Simulation summary

bromine-modified In2O3(111) (bixbyite, bare starting surface, 6.8 substitutions/nm², each replacing one O with 2 Br), 1.78 nm^2 surface supercell by r2SCAN+rVV10 (remark: a rebuilt layer, which a real surface needn't reach; from a provisional projection) => mean Br-In ICOHP for added bromine bonded to 2 In -3.57 eV, ICOBI bond index of the Br–In bonds, averaged over added Br with In coordination number 2 0.54